With r²SCAN, we obtain for Ta at a Cu site of the [001] Σ5 (310) symmetric tilt grain boundary in θ-CuAl2 (solute on the Cu site 2.5 Å away from the interface plane, boundary area of 0.91 nm² per solute atom) (remark: not checked against measurements; the solute has traded sites with a host atom; the solute relaxes over 1 Å off that site) a segregation energy E_seg (zero: solute substituting in bulk CuAl2, negative: bound) of -1.26 eV.